formula, space group, functional, remark, result, experiment
W6O15N, P2/m, r2SCAN meta-GGA, the magnetic order is undecided, largest atomic moment 0.10 μB; magnetisation 0.01 T; size of the spin polarisation at Fermi level 3 %, -
K4NaCo12Te12, Cmmm, r2SCAN meta-GGA, -, largest atomic moment 2.05 μB; magnetisation 0.00 T; size of the spin polarisation at Fermi level 0.00 %; lead of parallel spins over the best other order -30 meV per magnetic atom, -
SrMn2GaAs3, R3m, r2SCAN meta-GGA, -, largest atomic moment 4.12 μB; magnetisation 0.00 T; size of the spin polarisation at Fermi level 0.00 %; lead of parallel spins over the best other order -138 meV per magnetic atom, -
Li2CrO3, C2/m, r²SCAN+U, -, largest atomic moment 1.67 μB; magnetisation 0.00 T; lead of parallel spins over the best other order -7 meV per magnetic atom, -
MgCr2O4, Fd-3m, r2SCAN meta-GGA, -, largest atomic moment 2.41 μB; magnetisation 0.00 T; lead of parallel spins over the best other order -38 meV per magnetic atom, "ordered moment 2.63 μB (for Cr, 4.2 K)"
Na3Ag4Fe2Cr3O16, Cm, r²SCAN+U, -, largest atomic moment 3.78 μB; magnetisation 0.03 T; lead of parallel spins over the best other order -177.2 meV per magnetic atom, -
RbK4Ba, P-3m1, r2SCAN meta-GGA, the magnetic order is undecided, largest atomic moment 0.02 μB; magnetisation 0.01 T; size of the spin polarisation at Fermi level 4 %, -
Cs5CuNi2Al2O10, P1, r²SCAN+U, the magnetic order is undecided, largest atomic moment 0.86 μB; magnetisation 0.00 T; lead of parallel spins over the best other order 0.0 meV per magnetic atom, -
NbSe, R-3m, r2SCAN meta-GGA, the magnetic order is undecided, largest atomic moment 1.70 μB; magnetisation 0.00 T, -
ThMnFe3P12, R-3, r2SCAN meta-GGA, the magnetic order is undecided, largest atomic moment 1.24 μB; magnetisation 0.05 T; size of the spin polarisation at Fermi level 95 %; lead of parallel spins over the best other order 3 meV per magnetic atom, -
BaRuO4, Pnma, r2SCAN meta-GGA, -, largest atomic moment 0.79 μB; magnetisation 0.00 T; lead of parallel spins over the best other order -12 meV per magnetic atom, -
MgFeScO4, P4_122, r²SCAN+U, -, largest atomic moment 3.85 μB; magnetisation 0.00 T; lead of parallel spins over the best other order -13 meV per magnetic atom, -
Ti5In3, P63/mcm, r2SCAN meta-GGA, -, largest atomic moment 0.79 μB; magnetisation 0.02 T; size of the spin polarisation at Fermi level 9 %; lead of parallel spins over the best other order -6 meV per magnetic atom, -
RbMn8As4Te2, I4/mmm, r2SCAN meta-GGA, -, largest atomic moment 4.00 μB; magnetisation 0.00 T; size of the spin polarisation at Fermi level 0.00 %; lead of parallel spins over the best other order -337 meV per magnetic atom, -
Ba3PbRuO6, R-3c, r2SCAN meta-GGA, -, largest atomic moment 1.09 μB; magnetisation 0.00 T; lead of parallel spins over the best other order -2 meV per magnetic atom, -
Zr2TiS3Br3, Pmmn, r²SCAN+rVV10, -, largest atomic moment 0.59 μB; magnetisation 0.00 T; size of the spin polarisation at Fermi level 0.00 %; lead of parallel spins over the best other order -11 meV per magnetic atom, -